Compound  Symmetry  System  Method  Remark  Result
W(110) surface reaction step WCl5(s) + AlH3Cl(s) → WHCl5(s) + AlH2Cl(s), with (s) denoting an adsorbed surface species  -  -  optB88-vdW//rev-vdW-DF2  the same calculation in rev-vdW-DF2 missed its lab check; the path's real top is probably higher; only an estimate, as no saddle converged; the top lies below the separated reactants or products  activation energy Ea (reference: reactants adsorbed separately) 0.82 eV
7.6×10²⁰ cm⁻³ Pb-doped SiC (polytype 3C, F-43m, Si-site dopant fraction 1.56%)  -  periodic array of neutral dopants, at the undoped r2SCAN lattice, no spin-orbit coupling  HSE06 on r2SCAN geometries  not checked against measurements  number of free carriers per dopant atom in the host bands 0.00; calculated bandgap of the undoped material 2.223 eV; calculated minimum filled-to-empty band gap E_gap of the doped material across the Brillouin-zone sampling points 2.208 eV
H-covered Ge(110)  -  reaction SiH3CH3(g) + H* → SiH2CH3* + H2(g) (exchange with a surface group; the two bonds swap partners) at a surface Ge atom, 1.36 nm² cell  RPBE//r2SCAN+rVV10  not checked against measurements  energy barrier measured from the adsorbed state 2.37 eV; TS energy vs. separated reactants 2.48 eV; reverse barrier from the adsorbed products 2.37 eV; overall energy barrier including desorption (largest rise from any state to a later one) 2.48 eV
zincite (zinc(II) oxide)  -  S incorporated on the O sublattice neighboring a Zn-site vacancy (S_O–V_Zn), charge 0, Cs symmetry, local vibrational mode: the 3rd highest of 4 found about its light atoms, in a phonon gap  HSE06 at r2SCAN's lattice  its lab check passed, but had no case like this  harmonic wavenumber 349 cm-1
c-indium sesquioxide  -  Sn incorporated on the In sublattice neighboring an O interstitial (Sn_In–O_i), in its lowest form at each charge  HSE  the pair may not be bound; the supercell may bias an open shell's anisotropy; not checked against measurements  ε(+2/+1) − E_VBM at ΔV/V = -1.5% (hydrostatic) 0.365 eV; ε(+2/+1) − E_VBM at ΔV/V = +1.5% (hydrostatic) 0.462 eV; Ev-referenced +2/+1 charge-state transition energy at -2% biaxial strain in the (001) plane, most favourable orientation 0.335 eV; Ev-referenced +2/+1 charge-state transition energy at +2% biaxial strain in the (001) plane, most favourable orientation 0.463 eV; thermodynamic transition level (+2/+1) relative to the valence band maximum, uniaxial stress along [110] giving -1% strain, energetically preferred orientation 0.406 eV; thermodynamic transition level (+2/+1) relative to the valence band maximum, uniaxial stress along [110] giving +1% strain, energetically preferred orientation 0.432 eV
Rh_6 on OH-covered monoclinic HfO2(-111) (terminal OH: 2.3 nm⁻², bridging OH: 2.3 nm⁻²)  -  lowest form found, unreacted with the surface  GGA-PBEsol  the same calculation in r2SCAN+rVV10 missed its lab check; may include a change of the surface itself; a cluster reacted with the surface in this method  energy per atom to break the cluster up completely into isolated adatoms on the surface 1.06 eV
α-Al2O3  R-3c  vanadium (V, which isn't a vacancy) on Al's site, charge +1, spin 1/2, about C1 symmetry, nucleus: Al with 6 O at 1.85 to 1.96 Å, 3.28 Å from the atom with the most spin  HSE  the isotropic part lacks core polarization  isotropic component of the aluminum-27 hyperfine interaction 9.89 MHz; ²⁷Al dipolar hyperfine coupling b (A∥ = a_iso + 2b) 1.15 MHz
Ru(0001) with one fcc-bound H atom per top-layer Ru atom  -  N atom (in C16H40N4Ta, which has no bond to the surface; bonded to H, 2 C and Ta) of reacted Ta(NtBu)(NEt2)3 (turned into C16H40N4Ta (with H from the slab, with no bond to the surface)), coverage 0.63 per nm²  RPBE ΔSCF on r2SCAN+rVV10 geometries  its lab check passed, but had no case like this; other products may be lower; the hole is probably overscreened in this small cell  N 1s BE (vs. EF, one-point calibration to experiment) 400.83 eV
the reaction Ta(CH3)3Cl2* → Ta(CH2)(CH3)2Cl2* + H* on Al-terminated Al3Ta(110) precovered with 17.9 Ta per nm²  -  1.4 nm² cell  harmonic transition-state theory on RPBE//rev-vdW-DF2  it may split as it lands; may be too fast, as any rise to the separated fragments isn't counted  200 °C forward rate constant, log10(k/s⁻¹) 11.9; 300 °C forward rate constant, log10(k/s⁻¹) 12.2; 400 °C forward rate constant, log10(k/s⁻¹) 12.3
H2O adsorbed on Mo(110) precovered with 1.1 PhMe per nm²  -  1.75 nm² cell  rev-vdW-DF2  this method missed its lab check on clean surfaces; the clean surface's cell may differ in width  change in adsorption energy relative to the clean surface (positive = weaker binding) 0.05 eV
the sublimation Ni3(hfac)6(s) → Ni3(hfac)6(g)  -  molecular crystal, space group P21/c, 4 formula units per primitive cell, an ordered model of a disordered crystal  rev-vdW-DF2  this method missed its lab check on differences between like compounds; this functional's sublimation energies depend on the pseudopotentials  static sublimation energy without vibrational contributions 174.0 kJ mol⁻¹; ΔH_sub(298 K) estimated as ΔE_static − 2RT 169.0 kJ mol⁻¹; static sublimation energy without molecular relaxation 196.8 kJ mol⁻¹; molecular relaxation energy (gas-phase minimum minus isolated molecule at its crystal geometry) -22.8 kJ mol⁻¹
cyclo[C(CH2CH2)CHCHCHCH]* on Al/Ru-terminated RuAl(110)  -  -  optB88-vdW//rev-vdW-DF2  the same calculation in rev-vdW-DF2 missed its lab check  formation energy with CH4(g) and H2(g) as reference states 5.82 eV